{"formula": "initially bare 4H-SiC(11-20), after adsorbing 14.9 H per nm²", "case": "1.07 nm² cell", "xc": "r²SCAN+rVV10", "mean Bader charge of added H bonded to 1 C [e]": 0.03, "mean H-C bond length for added H bonded to 1 C [Å]": 1.097}
{"formula": "bulk FeF3", "sg": "R-3c", "case": "etch reaction FeF3(s) + 2 CH4(g) → FeF(CH3)2(g) + 2 HF(g)", "xc": "ωB97M-V//r²SCAN+rVV10", "remark": "only r2SCAN+rVV10 has a lab check's verdict", "overall ΔE per removed atom [eV]": 5.44}
{"formula": "a-InGaZnO (In:Ga:Zn = 2:1:3)", "case": "O atom (neighbours Zn at 1.83 Å (which has 3 O), Zn at 1.96 Å (4 O), Zn at 2.02 Å (4 O), In at 2.40 Å (6 O); 2.82 Å from the defect) at an O vacancy (charge +2; the missing O was bonded to 1 Ga and 3 Zn; nearest metals Zn at 2.2 Å, Ga at 2.2 Å, Zn at 2.2 Å, Zn at 2.6 Å and Ga at 3.2 Å)", "xc": "HSE06 on r²SCAN geometries", "remark": "such values missed their lab check; a learned potential made the glass; includes a lasting rearrangement of the glass", "electric quadrupole coupling constant C_Q of the O-17 nucleus [MHz]": 1.80, "quadrupolar asymmetry": 0.15}
{"formula": "the reaction Mo(C6H6)(CO)3* → Mo(C6H6)(CO)2* + CO* on Mo(110) precovered with 9.1 NH per nm²", "case": "1.75 nm² cell", "xc": "RPBE//rev-vdW-DF2", "remark": "the barrier may be too high, as the path starts above the reactants' lowest state; counts from the reactant's rearranged layer; the top may be too high, as its layer is in a higher form than the reactant's", "transition-state energy referenced to the vapor-phase reactant [eV]": 0.61, "ΔETS relative to the clean surface (gas-phase reference for both) [eV]": 2.73}
{"formula": "H interstitial near the Ge(001) interface with HfO2", "case": "1.4 Å into the amorphous HfO2 from interface 2, the lower (001) face of Ge against HfO2, bonded to 1 O at charge +1, bonded to 2 Hf at charge -1", "xc": "HSE06", "remark": "one site in one model", "total spin magnetization in charge state +1 [Bohr magnetons]": 0.00, "shortest bond length of the H atom, to O, charge state +1 [Å]": 0.964, "IAO charge of the H atom, charge state +1 [e]": 0.37}
{"formula": "surface reaction Mo(HBr)(NH)Br(ads) → Mo(NH)Br(ads) + HBr(ads) on Mo/N-terminated β-Mo2N(001)", "xc": "harmonic transition-state theory on optB88-vdW//rev-vdW-DF2", "remark": "the same calculation in rev-vdW-DF2 missed its lab check on barriers; the program warned about an electronic state", "base-10 logarithm of the forward reaction rate constant in s⁻¹ at 200 °C": 6.3, "base-10 logarithm of the forward reaction rate constant in s⁻¹ at 300 °C": 7.4, "base-10 logarithm of the forward reaction rate constant in s⁻¹ at 400 °C": 8.1}
{"formula": "a-InGaZnO (In:Ga:Zn = 2:1:2)", "case": "In atom (with a share of the trapped electrons; neighbours O at 2.28, 2.29, 2.34 and 2.42 Å; H at 2.30 Å; nearest metal Zn at 2.81 Å; 1.68 Å from the defect) at an O vacancy with one H 2.1 Å away (charge -1; as H on metal; the missing O was bonded to 3 In and 1 Zn; the metals nearest to the vacant site are Zn at 1.7 Å, In at 1.7 Å, In at 2.1 Å, In at 2.6 Å and Zn at 3.6 Å)", "xc": "HSE06 on r²SCAN geometries", "remark": "such values missed their lab check, which had only other elements; a learned potential made the glass; it may ionize in a larger cell; metals trap two of the electrons, and in HSE06 such forms are almost never as stable as charge +1", "quadrupole coupling constant C_Q of ¹¹⁵In [MHz]": -249, "quadrupolar asymmetry": 0.36}
{"formula": "sphalerite-structure GaN:(Zn,Sn) with 4.17 at.% Zn and 4.17 at.% Sn relative to all cations", "case": "no applied stress, one SQS realization with cell contents Ga44Zn2Sn2N48", "xc": "r²SCAN+rVV10", "cell volume normalized per cation site [Å³]": 22.96}
{"formula": "AbbA CbA structure of the antiparallel (AP) bilayer with CdCl2 above GaSe", "case": "bottom-up stacking notation, uppercase anions, strained into a commensurate 1×1 cell", "xc": "rev-vdW-DF2", "remark": "not checked against measurements; sensitive to the choice of valence shells", "energy difference from the AbbA BaC stacking order [meV per unit cell]": -1.52, "distance from the top atomic plane of the lower layer to the bottom atomic plane of the upper layer [Å]": 3.093}
{"formula": "surface reaction CH3CH(CH3)OH_ads → CH3CH(CH3)O_ads + H_ads on Ru(0001) with 9.8 × 10¹⁴ cm⁻² of preadsorbed O", "case": "cell cross-section 1.02 nm^2", "xc": "rev-vdW-DF2", "breaking O-H bond distance at the TS [Å]": 1.53, "rigid-slab imaginary frequency at the first-order saddle point, given as a positive number [cm-1]": 1000, "net Bader charge of the adsorbate at the transition state [e]": -0.24, "zero-point energy correction to the forward activation energy [eV]": -0.21}
{"formula": "elementary step SiH2Cl2* → SiH2Cl* + Cl* on NbSi2(10-12) (Si termination) with CH3O pre-adsorbed at 7.8 per nm²", "case": "cell cross-section 1.53 nm^2", "xc": "r²SCAN+rVV10//rev-vdW-DF2", "remark": "the same calculation in rev-vdW-DF2 missed its lab check on clean surfaces' barriers; the surface itself rearranges; the layer rearranges into a higher form than its reference, and a lower one may exist; only an estimate, as no saddle converged; it binds differently on the clean surface; further bonds break past the saddle", "ΔETS relative to the clean surface (gas-phase reference for both) [eV]": 2.10}
{"formula": "monoclinic HfO2", "sg": "#14", "case": "defect pair of Sc substituting for Hf and an O monovacancy (Sc_Hf–V_O), O site with 4 Hf ligands, mean bond length 2.20 Å, net spin moment 0 μB when the charge is -1 and 1 μB when it is -2", "xc": "DD-r²SCAN + one-dimensional multiphonon theory with HSE06 coupling", "remark": "the pair isn't bound at some charges; from an extrapolated curve; such values missed their lab check badly, and real capture can be far faster", "σn (direct multiphonon, 300 K, q = -1) [cm²]": 7.6e-17}
{"formula": "dissociation of adsorbed Ta(CH3)(NH3)Cl2 to adsorbed Ta(NH3)Cl2 and CH3 on N-terminated ε-TaN(10-11)", "xc": "harmonic transition-state theory on r²SCAN+rVV10//rev-vdW-DF2", "remark": "the same calculation in rev-vdW-DF2 missed its lab check on barriers", "base-10 logarithm of the forward reaction rate constant in s⁻¹ at 200 °C": 7.1, "base-10 logarithm of the forward reaction rate constant in s⁻¹ at 300 °C": 8.3, "base-10 logarithm of the forward reaction rate constant in s⁻¹ at 400 °C": 9.1}
{"formula": "a-SiO2 with F (reconstructed)", "case": "one impact of a neutral 25 eV Xe atom, normal incidence at 0 K, aimed 0.1 Å off the highest Si, the path missing an F 0.8 Å above the top by 0.89 Å and an Si 0.4 Å below the top by 0.10 Å, z measured downward from the host's highest atom, negative above it", "xc": "r²SCAN molecular dynamics", "remark": "the total energy wasn't well conserved; one trajectory, not a mean; a learned potential made the glass", "kinetic energy of the substrate at t = 1.3 fs [eV]": 0.00, "kinetic energy of the substrate at t = 11.6 fs [eV]": 0.00, "kinetic energy of the substrate at t = 22.4 fs [eV]": 0.05, "kinetic energy of the substrate at t = 33.6 fs [eV]": 1.45, "kinetic energy of the substrate at t = 46.3 fs [eV]": 6.00, "kinetic energy of the substrate at t = 62.8 fs [eV]": 7.42}
{"formula": "the gas-phase oxidative addition Ru(CH2CHCH2)2 + HCl → RuH(CH2CHCH2)2Cl", "xc": "r²SCAN-D4//ωB97X-D3(BJ)", "remark": "the same calculation in ωB97M-V missed its lab check on transition metals' reaction enthalpies; a species has a lower, rearranged form", "reaction enthalpy ΔHr (298 K) [kJ/mol]": -149.9}
{"formula": "a bilayer of GaSe-type Ga2SSe (Se-Ga-Ga-S from the bottom) on PtSe2 with its upper layer shifted 7/12 of the cell's long diagonal from AbC CbbC stacking", "case": "sites lettered from the bottom, anions in capitals, strained to a common lattice, AbC AccA is at 1/3", "xc": "r²SCAN+rVV10", "remark": "not checked against measurements", "energy relative to AbC AccA stacking [meV per unit cell]": 5.99, "distance from the top atomic plane of the lower layer to the bottom atomic plane of the upper layer [Å]": 3.272, "Δφ (electrostatic potential in vacuum, above minus below) [mV]": -103.9}